{"compound": "Mg2TeSe", "space_group": "P4/mmm", "system": "1 + 1 superlattice", "method": "MS-PBEl", "remark": "doubtful", "directional harmonic mean hole mass ⟨1/m_h*⟩⁻¹ [mₑ]": 0.367}
{"compound": "monoclinic KHCl2", "space_group": "C2/c", "method": "r²SCAN", "remark": "doubtful", "directional harmonic mean hole mass ⟨1/m_h*⟩⁻¹ [mₑ]": 2.093}
{"compound": "CdIn2SiO6", "space_group": "R-3", "method": "TM", "directional harmonic mean hole mass ⟨1/m_h*⟩⁻¹ [mₑ]": 1.641}
{"compound": "triclinic SiCO4", "space_group": "P1", "method": "HSE06", "remark": "doubtful", "directional harmonic mean hole mass ⟨1/m_h*⟩⁻¹ [mₑ]": 3.794}
{"compound": "monoclinic AgBSeS", "space_group": "Cc", "method": "PBEsol", "directional harmonic mean hole mass ⟨1/m_h*⟩⁻¹ [mₑ]": 0.650, "VRH shear modulus G [GPa]": 15.23, "Young's modulus (Voigt–Reuss–Hill average) [GPa]": 38.68, "highest Γ-point phonon frequency of the simulation cell [1/cm]": 779.6, "ΔH_mix relative to AgBS2 (C2/c) and AgBSe2 (C2/c) [meV/atom]": 0.434, "ν_VRH": 0.270}
{"compound": "K2YBiSe4", "space_group": "P2/m", "method": "r2SCAN+D3(BJ)-ATM", "remark": "doubtful", "directional harmonic mean hole mass ⟨1/m_h*⟩⁻¹ [mₑ]": 0.937}
{"compound": "orthorhombic CuNCO", "space_group": "Cmcm", "method": "rVV10", "directional harmonic mean hole mass ⟨1/m_h*⟩⁻¹ [mₑ]": 1.111, "VRH shear modulus G [GPa]": 11.60, "Young's modulus (Voigt–Reuss–Hill average) [GPa]": 29.66, "highest Γ-point phonon frequency of the simulation cell [1/cm]": 2070, "ν_VRH": 0.279}
{"compound": "Ba2SrHf3O9", "space_group": "P-3m1", "method": "PBEsol", "remark": "doubtful", "directional harmonic mean hole mass ⟨1/m_h*⟩⁻¹ [mₑ]": 1.247}
{"compound": "orthorhombic Ti2BiLiO6", "space_group": "Pmm2", "method": "PBEsol", "remark": "doubtful", "directional harmonic mean hole mass ⟨1/m_h*⟩⁻¹ [mₑ]": 1.766}
{"compound": "rhombohedral Bi2BeK2Cs2", "space_group": "R3m", "method": "r2SCAN+SOC", "directional harmonic mean hole mass ⟨1/m_h*⟩⁻¹ [mₑ]": 1.640, "ΔH_mix relative to Cs4BeBi2 (R-3m) and K4BeBi2 (R-3m) [meV/atom]": 20.02}
{"compound": "orthorhombic CuC4N3", "space_group": "Ima2", "method": "LDA", "remark": "doubtful", "directional harmonic mean hole mass ⟨1/m_h*⟩⁻¹ [mₑ]": 1.550}
{"compound": "rhombohedral In4Sr3O9", "space_group": "R32", "method": "MGGAC", "remark": "doubtful", "directional harmonic mean hole mass ⟨1/m_h*⟩⁻¹ [mₑ]": 1.962}
{"compound": "monoclinic CuMgKS2", "space_group": "P2/c", "method": "vdW-DF-C09", "directional harmonic mean hole mass ⟨1/m_h*⟩⁻¹ [mₑ]": 1.364}
{"compound": "cubic Hg3BeS4", "space_group": "P-43m", "method": "TM", "directional harmonic mean hole mass ⟨1/m_h*⟩⁻¹ [mₑ]": 0.877}
{"compound": "triclinic GaCs3F6", "space_group": "P-1", "method": "PBEsol", "remark": "doubtful", "directional harmonic mean hole mass ⟨1/m_h*⟩⁻¹ [mₑ]": 4.164}
{"compound": "K2CdSnS4", "space_group": "I-4", "method": "optB88-vdW", "directional harmonic mean hole mass ⟨1/m_h*⟩⁻¹ [mₑ]": 0.822}
{"compound": "monoclinic Pt2HfS2Se4", "space_group": "Cm", "method": "BEEF-vdW", "remark": "doubtful: it relaxed to a cell whose proportions differ from the given one's by over 8%", "directional harmonic mean hole mass ⟨1/m_h*⟩⁻¹ [mₑ]": 0.893}
{"compound": "rhombohedral AuCs2I", "space_group": "R-3m", "method": "PBEsol", "remark": "doubtful", "directional harmonic mean hole mass ⟨1/m_h*⟩⁻¹ [mₑ]": 1.195}
{"compound": "hexagonal PdKCsSi2", "space_group": "P-6m2", "method": "rev-vdW-DF2", "remark": "doubtful", "directional harmonic mean hole mass ⟨1/m_h*⟩⁻¹ [mₑ]": 0.667}
{"compound": "Al4SeS3", "space_group": "Cm", "method": "rVV10", "directional harmonic mean hole mass ⟨1/m_h*⟩⁻¹ [mₑ]": 0.517, "VRH shear modulus G [GPa]": 18.45, "Young's modulus (Voigt–Reuss–Hill average) [GPa]": 46.87, "ν_VRH": 0.270}
{"compound": "trigonal Al2BP2As", "space_group": "P3m1", "method": "PBEsol", "directional harmonic mean hole mass ⟨1/m_h*⟩⁻¹ [mₑ]": 0.280, "VRH shear modulus G [GPa]": 54.73, "Young's modulus (Voigt–Reuss–Hill average) [GPa]": 137.6, "C11 [GPa]": 167.7, "C12 [GPa]": 50.74}
{"compound": "monoclinic TiSrBaSe4", "space_group": "P2_1/m", "method": "SCAN+rVV10", "directional harmonic mean hole mass ⟨1/m_h*⟩⁻¹ [mₑ]": 0.827}
{"compound": "triclinic ordered AuCd0.5Zn1.5Al0.5Ga0.5S4", "space_group": "P1", "method": "PBEsol", "directional harmonic mean hole mass ⟨1/m_h*⟩⁻¹ [mₑ]": 0.486, "VRH shear modulus G [GPa]": 25.26, "Young's modulus (Voigt–Reuss–Hill average) [GPa]": 68.07, "ν_VRH": 0.347, "longitudinal sound velocity v_l (polycrystalline) [km/s]": 4.497}
{"compound": "monoclinic ThLi2K2S4", "space_group": "C2/m", "method": "r²SCAN", "directional harmonic mean hole mass ⟨1/m_h*⟩⁻¹ [mₑ]": 3.957}
{"compound": "monoclinic Tl3La3S3TeSe2", "space_group": "Cm", "method": "r²SCAN", "directional harmonic mean hole mass ⟨1/m_h*⟩⁻¹ [mₑ]": 0.436, "highest Γ-point phonon frequency of the simulation cell [1/cm]": 222.8, "ΔH_mix relative to LaTlSSe (R3m) and LaTlSTe (R3m) [meV/atom]": 2.523}
{"compound": "monoclinic Sr2P2O2S3", "space_group": "C2/m", "method": "PBEsol+D3(BJ)", "directional harmonic mean hole mass ⟨1/m_h*⟩⁻¹ [mₑ]": 0.341}
{"compound": "Cd4S2SeTe", "space_group": "Amm2", "method": "PBEsol", "remark": "doubtful: the gap is so narrow that the bands may be inverted", "directional harmonic mean hole mass ⟨1/m_h*⟩⁻¹ [mₑ]": 0.160}
{"compound": "LaGaOTe2", "space_group": "Pca21", "method": "r2SCAN+D3(BJ)-ATM", "directional harmonic mean hole mass ⟨1/m_h*⟩⁻¹ [mₑ]": 0.572}
{"compound": "triclinic HgZnCd4Se6", "space_group": "P1", "method": "r²SCAN", "directional harmonic mean hole mass ⟨1/m_h*⟩⁻¹ [mₑ]": 0.200, "highest Γ-point phonon frequency of the simulation cell [1/cm]": 197.5, "ΔH_mix relative to Cd2HgSe3 (Cc) and Cd2ZnSe3 (Cc) [meV/atom]": 3.187}
{"compound": "tetragonal ordered Rb0.5K0.5CaAs", "space_group": "P4mm", "method": "rSCAN", "directional harmonic mean hole mass ⟨1/m_h*⟩⁻¹ [mₑ]": 1.157}
{"compound": "monoclinic ZnSr2AsSb", "space_group": "P2_1/m", "method": "r²SCAN", "directional harmonic mean hole mass ⟨1/m_h*⟩⁻¹ [mₑ]": 0.195, "highest Γ-point phonon frequency of the simulation cell [1/cm]": 265.1}
{"compound": "cubic GaB3N4", "space_group": "P-43m", "method": "LDA", "directional harmonic mean hole mass ⟨1/m_h*⟩⁻¹ [mₑ]": 0.682, "highest Γ-point phonon frequency of the simulation cell [1/cm]": 1036}